Computed values

Crystal & Space group & System & Functional & Remark & Result \\
\hline
C & Fd-3m & Os on C's site, charge -1, spin 1/2, about C3v symmetry, nucleus: C with 4 C at 1.52 to 1.55 Å, 4.03 Å from the atom with the most spin, mean of 3 alike & r2SCAN on HSE06 geometries & - & atomic spin population (Voronoi partitioning) 0.013 electrons \\
3C-SiC & F-43m & N on C's site next to a vacancy of Si, 3C polytype, charge -1, spin 1, about C3v symmetry, nucleus: Si with 4 C at 1.87 to 1.89 Å, 4.64 Å from the atom with the most spin, mean of 3 alike & HSE & - & atomic spin population (Voronoi partitioning) 0.003 electrons; p-orbital spin population in the atom's PAW sphere 0.002 electrons; d-orbital spin population in the atom's PAW sphere 0.001 electrons \\
monoclinic HfO2 & P21/c & W on Hf's site next to a vacancy of O, charge -2, spin 1, on the O site with 3 Hf at a mean 2.08 Å, about C1 symmetry, nucleus: Hf with 6 O at 2.07 to 2.40 Å and 1 W at 2.77 Å, 2.77 Å from the atom with the most spin & r2SCAN on HSE06 geometries & the ground state is unsure & atomic spin population (Voronoi partitioning) 0.113 electrons \\
Si & - & Cr-Zn pair (Cr_i–Zn_Si), charge -1, spin 5/2, about C3v symmetry, nucleus: Si with 4 Si at 2.36 Å, 4.53 Å from the atom with the most spin, mean of 3 alike & HSE & - & atomic spin population (Voronoi partitioning) 0.009 electrons; integrated s spin density inside the atomic PAW sphere 0.002 electrons; d-orbital spin population in the atom's PAW sphere 0.001 electrons \\
HfZrO4 & No. 7 & W-F pair (W_Hf–F_O), polar orthorhombic phase, Hf and Zr in alternate (001) planes, charge +1, spin 1, on the O site with 2 Hf and 1 Zr at a mean 2.11 Å, about C1 symmetry, nucleus: Hf with 7 O at 2.03 to 2.24 Å, 3.42 Å from the atom with the most spin & PBEsol on HSE06 geometries & - & atomic spin population (Voronoi partitioning) 0.006 electrons \\
hexagonal La2O3 & P-3m1 & Co on La's site, charge +3, spin 5/2, about Cs symmetry, nucleus: La with 7 O at 2.35 to 2.69 Å, 3.97 Å from the atom with the most spin, mean of 2 alike & r2SCAN on HSE06 geometries & a lower, rearranged state exists & atomic spin population (Voronoi partitioning) 0.005 electrons \\
AlN & - & vacancy-Hf pair (v_N–Hf_Al), charge +1, spin 1/2, about Cs symmetry, nucleus: Hf with 4 N at 2.04 to 2.88 Å, part of the defect and with the most spin & DD-PBE0 on HSE06 geometries & - & atomic spin population (Voronoi partitioning) 0.354 electrons \\
monoclinic ZrO2 & No. 14 & Te dopant on an O site, charge -1, spin 1/2, on the O site with 3 Zr at a mean 2.09 Å, about C1 symmetry, nucleus: Zr with 6 O at 2.11 to 2.26 Å and 1 Te at 2.60 Å, with the most spin & PBEsol on HSE06 geometries & - & atomic spin population (Voronoi partitioning) 0.303 electrons \\
cassiterite (SnO2) & - & Ta-Al pair (Ta_Sn–Al_Sn), charge +1, spin 1/2, about Cs symmetry, nucleus: Ta with 6 O at 1.92 to 2.06 Å, part of the defect, 4.7 Å from the atom with the most spin & HSE & - & atomic spin population (Voronoi partitioning) 0.000 electrons \\